DFT results

Calculations on H-adsorbed GaAs(110) (θ = 3.0 H/nm², initially adsorbate-free surface) (1.35 nm² surface cell) with r2SCAN+rVV10 (remark: from a provisional projection) yield a mean ICOHP of the intact Ga–As back bonds before modification, for surface Ga bonded to 1 H of the added atoms of -5.45 eV and a bond-averaged ICOHP for intact back bonds from surface Ga with 1 added H to neighboring As, after modification of -4.74 eV.
With HISS, we obtain for interstitial O in amorphous In-Ga-Zn oxide (In:Ga:Zn = 1:3:6) (remark: a learned potential made the glass; not checked against measurements; it may sooner change its charge at most sites; a lower hop is often missed) a standard deviation over sites of the lowest single-hop barrier (charge 0, the O-O bond passes to another pair of O) of 0.37 eV.
Calculations on the aqueous cleavage of the Si-Si bond of SiH2(NH2)-SiH3 (a cluster model of silicon-rich nitride) by OH⁻ (3 further explicit waters, etchant at 1 mol/L, associative path) with ωB97M-V/SMD//B3LYP-D4 (remark: this method missed its lab check) yield a G_rel of the product complex (25 °C, reference: infinitely separated reactants) of -98.8 kJ/mol.
Calculations on a neutral Sb atom on N's site in bare AlN(11-20) (1.07 nm² supercell) with HSE06-D3(BJ)//r2SCAN+rVV10 (remark: includes a rearrangement of the surface; its k-points omit Γ, so the gap may be too wide) yield a computed slab band gap with Sb in the top atomic layer of 3.65 eV, a slab HOMO level with Sb in the outermost atomic layer, relative to vacuum of -5.97 eV, an E_LUMO − E_vac of the slab with Sb in the topmost atomic layer of -2.31 eV, a computed thin-slab gap with surface states, Sb in the second layer from the top of 2.76 eV, an E_HOMO of the slab with Sb in the second atomic layer, referenced to the vacuum level of -5.04 eV and a vacuum-aligned LUMO of the slab with antimony in the second atomic layer of -2.28 eV.
Calculations on the reaction Al(CH3)2Cl* → Al(CH3)Cl* + CH3* on Al-terminated Al3Ta(110) precovered with 8.6 CH3 per nm² (1.4 nm² cell) with optB88-vdW//rev-vdW-DF2 (remark: the same calculation in rev-vdW-DF2 missed its lab check on clean surfaces' barriers; the layer has a lower arrangement that the search missed; the layer rearranges into a higher form than its reference, and a lower one may exist) yield an activation energy from the adsorbed reactant of 3.25 eV and a transition-state energy relative to the gas-phase reactant of 2.56 eV.
With ωB97M-V//ωB97X-D3(BJ), we obtain for gaseous Cu(C2H5)(dmap) (dmap: 1-dimethylamino-2-propoxide) a ground-state spin multiplicity of 2.
Calculations on a Rh-for-Ga substitution (Rh_Ga) in Al3GaP4 (space group P-43m, No. 215) (ordered compound, μi set to the pure elements) with r2SCAN with HSE06 band edges (remark: not checked against measurements) yield a midgap formation energy of 2.11 eV and a ground-state defect charge for EF − EV = Eg/2 of 0.00 e.
With transition-state theory on RPBE//r2SCAN+rVV10, we obtain for the reaction O-TiCl3* + H2O → O-TiCl2(OH)* + HCl (co-reactant's ligand exchange; following O-H* + TiCl4 → O-TiCl3* + HCl; the grafted Ti is bonded to one O and two OH of the surface) on hexagonal La2O3(0001) hydroxylated to 10.0 OH/nm² (1.20 nm² surface cell) (remark: r2SCAN+rVV10 missed its lab check on barriers; the barrier may be largely the molecule's release from another site) a base-10 logarithm of the rate constant (s⁻¹) at 400 °C, with the adsorbed state as the initial state of 8.0.
Calculations on an O atom (bonded to 4 In; 3.77 Å from the defect) at interstitial H (charge +1; as a hydroxyl; nearest metals In at 2.6 Å, In at 2.6 Å, In at 2.8 Å, Zn at 2.9 Å and Zn at 3.1 Å) in amorphous In-Zn mixed oxide with a molar In-to-Zn ratio of 1:1 with DFT-r2SCAN (remark: such values missed their lab check; a learned potential made the glass; the sign means little, as η is near 1) yield a nuclear quadrupole coupling constant C_Q of ¹⁷O of -2.27 MHz and an asymmetry parameter η of the electric field gradient tensor of 0.96.
With DFT-PBEsol, we obtain for the band of the wag of NH2 bonded to Si (2 modes per cell) at the reacting site before the step N-H* + Hf(NEtMe)4 → N-Hf(NEtMe)3* + HNEtMe on Si(100)-(2×1), with one NH2 and one H on each dimer, and every NH2 on the same side of the row (1.2 nm² cell) an intensity-weighted average harmonic wavenumber of 522 cm^-1.
With transition-state theory on RPBE with r2SCAN+rVV10's prefactor, we obtain for an isolated Mg adatom at a close-packed step edge of Au(100) (remark: the same calculation in r2SCAN+rVV10 missed its lab check on barriers) an edge-diffusion jump rate per path along the base of the step at 25 °C of 1.4e+06 s⁻¹, an edge-diffusion jump rate per path along the base of the step at 100 °C of 2.9e+07 s⁻¹, an edge-diffusion jump rate per path along the base of the step at 250 °C of 9.5e+08 s⁻¹ and an edge-diffusion jump rate per path along the base of the step at 400 °C of 6.6e+09 s⁻¹.
With LAK on r2SCAN geometries, we obtain for a Ga atom (bonded to 5 O at 1.89 to 2.00 Å) in amorphous Ga-Zn mixed oxide with a molar Ga-to-Zn ratio of 5:1 (defect-free quenched configuration #6) (remark: such values missed their lab check; a learned potential made the glass) a ⁷¹Ga QCC (C_Q) of 12.2 MHz.
With LAK on r2SCAN geometries, we obtain for an O atom (bonded to 2 In and 1 Ga at 1.81 to 2.03 Å) in amorphous In-Ga oxide (In:Ga = 1:1) (defect-free, quenched sample 7) (remark: such values missed their lab check; a learned potential made the glass) a nuclear quadrupole coupling constant C_Q of ¹⁷O of 4.44 MHz.
Calculations on near-interfacial V_O defect with one S atom added, a-HfO2 on a-InGaZnO4 (0.0 angstroms inside the HfO2 (amorphous) from interface 1) with DFT-HSE06 (remark: one site in one model) yield a total spin moment in charge state +1 of 1 μ_B, a shortest interatomic distance from the S atom to a bonded neighbour, Zn, charge state +1 of 2.394 Å, an intrinsic atomic orbital (IAO) partial charge of S in charge state +1 of -0.29 e and a peak single-atom spin from Hirshfeld population analysis, on S, in the +1 charge state of 0.77 μ_B.
With optB86b-vdW on r2SCAN geometries, we obtain for vacancy-assisted Sb migration in TiSi2 (space group Fddd, No. 70) (occupying the Si lattice site, associated with a missing Si atom, lattice constants in the order c > b > a) (remark: the same calculation in r2SCAN missed its lab check) a diffusion activation energy at constant vacancy concentration of 0.39 eV.
Calculations on a bilayer of GaSe-type GaInS2 (S-In-Ga-S from the bottom) on GaSe-type GaInS2 (S-Ga-In-S from the bottom) midway between AbbA BaaB and AbbA CbbC stacking (atomic planes listed from the bottom, A/B/C for anions and a/b/c for cations) with r2SCAN+rVV10 (remark: not checked against measurements) yield a relative energy with respect to AbbA BaaB stacking of 16.62 meV per unit cell and a distance from the top atomic plane of the lower layer to the bottom atomic plane of the upper layer of 3.204 Å.